Computed values

low-density amorphous structure of InGaZnO4 at 5.53 grams per cubic centimetre, In atom (bonded to 5 O at 2.08 to 2.14 Å), sample 2, generated by quenching, no defect introduced by DFT (r2SCAN) (remark: such values missed their lab check, which had only other elements; a learned potential made the glass) -> quadrupole coupling C_Q of ¹¹⁵In -209 MHz, field-gradient asymmetry η 0.60
amorphous In-Ga-Zn oxide (In:Ga:Zn = 4:2:3), In atom (bonded to 6 O; to 5 O without the defect; 3.41 Å from the defect) at an O vacancy (charge 0; the missing O was bonded to 1 In, 1 Ga and 1 Zn; nearest metals Ga at 1.5 Å, Zn at 1.6 Å, In at 2.1 Å, In at 3.2 Å and In at 3.4 Å) by LAK on r2SCAN geometries (remark: such values missed their lab check, which had only other elements; a learned potential made the glass) -> quadrupole coupling C_Q of ¹¹⁵In 234 MHz
amorphous In2O3, In atom (bonded to 5 O; 3.67 Å from the defect) at interstitial H (charge -1; as a hydroxyl; nearest metals In at 2.9 Å, In at 2.9 Å, In at 2.9 Å, In at 3.0 Å and In at 3.0 Å) by DFT (r2SCAN) (remark: such values missed their lab check, which had only other elements; a learned potential made the glass; it may ionize in a larger cell; metals trap two of the electrons, and in HSE06 such forms are almost never as stable as charge +1; includes a lasting rearrangement of the glass) -> quadrupole coupling C_Q of ¹¹⁵In 120 MHz, field-gradient asymmetry η 0.25
amorphous 10:1:1 indium-gallium-zinc oxide, In atom (bonded to 6 O at 2.08 to 2.36 Å), sample 1, generated by quenching, no defect introduced by HSE06 on r2SCAN geometries (remark: such values missed their lab check, which had only other elements; a learned potential made the glass) -> quadrupole coupling C_Q of ¹¹⁵In -249 MHz
amorphous In-Ga-Zn oxide (In:Ga:Zn = 4:1:1), In atom (bonded to 6 O; 3.34 Å from the defect) at interstitial H (charge -1; as H on metal; nearest metals In at 1.8 Å, In at 1.9 Å, Zn at 3.1 Å, In at 3.3 Å and Ga at 3.3 Å) by HSE06 on r2SCAN geometries (remark: such values missed their lab check, which had only other elements; a learned potential made the glass; usually not the lowest form at this charge; the sign means little, as η is near 1) -> quadrupole coupling C_Q of ¹¹⁵In 303 MHz
amorphous 3:1:1 indium-gallium-zinc oxide, In atom (bonded to 5 O; 3.17 Å from the defect) at an O vacancy holding one H (charge +1; as H on metal; the missing O was bonded to 3 In and 1 Ga; nearest metals Ga at 1.7 Å, In at 2.3 Å, In at 2.6 Å, In at 2.7 Å and In at 3.3 Å) by HSE06 on r2SCAN geometries (remark: such values missed their lab check, which had only other elements; a learned potential made the glass) -> quadrupole coupling C_Q of ¹¹⁵In 242 MHz
amorphous 3:1:2 indium-gallium-zinc oxide, In atom (with a share of the trapped electrons; neighbours O at 2.15, 2.20, 2.24, 2.25 and 2.27 Å; nearest metal In at 3.13 Å; 1.78 Å from the defect) at an O vacancy (charge 0; the missing O was bonded to 3 In; nearest metals In at 1.8 Å, In at 1.8 Å, In at 2.1 Å, Ga at 3.6 Å and Zn at 3.7 Å) by DFT (r2SCAN) (remark: such values missed their lab check, which had only other elements; a learned potential made the glass) -> quadrupole coupling C_Q of ¹¹⁵In -96 MHz, field-gradient asymmetry η 0.83
amorphous In-Ga oxide (In:Ga = 3:1), In atom (bonded to 6 O; 3.91 Å from the defect) at interstitial H (charge +1; as a hydroxyl; nearest metals In at 2.7 Å, In at 2.8 Å, In at 2.8 Å, Ga at 3.0 Å and In at 3.2 Å) by HSE06 on r2SCAN geometries (remark: such values missed their lab check, which had only other elements; a learned potential made the glass; includes a lasting rearrangement of the glass) -> quadrupole coupling C_Q of ¹¹⁵In -242 MHz
indium zinc oxide (amorphous, 1 In per 1 Zn), In atom (bonded to 6 O at 2.09 to 2.26 Å), sample 2, generated by quenching, no defect introduced by LAK on r2SCAN geometries (remark: such values missed their lab check, which had only other elements; a learned potential made the glass) -> quadrupole coupling C_Q of ¹¹⁵In 139 MHz
indium gallium oxide (amorphous, 1 In per 1 Ga), In atom (bonded to 7 O; to 6 O without the defect; 2.94 Å from the defect) at interstitial H (charge -1; as a hydroxyl; nearest metals Ga at 2.3 Å, In at 2.5 Å, In at 2.7 Å, In at 2.7 Å and In at 2.9 Å) by DFT (r2SCAN) (remark: such values missed their lab check, which had only other elements; a learned potential made the glass; metals trap two of the electrons, and in HSE06 such forms are almost never as stable as charge +1) -> quadrupole coupling C_Q of ¹¹⁵In 239 MHz, field-gradient asymmetry η 0.17
amorphous 5:1:3 indium-gallium-zinc oxide, In atom (bonded to 5 O; 3.04 Å from the defect) at an O vacancy holding two H (charge +2; as one H on metal and a hydroxyl; the missing O was bonded to 3 In and 1 Zn; nearest metals In at 2.1 Å, In at 2.1 Å, In at 2.6 Å, Zn at 2.7 Å and In at 3.6 Å) by HSE06 on r2SCAN geometries (remark: such values missed their lab check, which had only other elements; a learned potential made the glass; includes a lasting rearrangement of the glass) -> quadrupole coupling C_Q of ¹¹⁵In -299 MHz
amorphous 2:1:1 indium-gallium-zinc oxide, In atom (bonded to 4 O and 1 H; to 5 O without the defect; 1.98 Å from the defect) at interstitial H (charge -1; as H on metal; nearest metals In at 1.9 Å, In at 2.0 Å, Ga at 3.2 Å, Ga at 3.3 Å and In at 3.3 Å) by HSE06 on r2SCAN geometries (remark: such values missed their lab check, which had only other elements; a learned potential made the glass; usually not the lowest form at this charge; the sign means little, as η is near 1) -> quadrupole coupling C_Q of ¹¹⁵In 348 MHz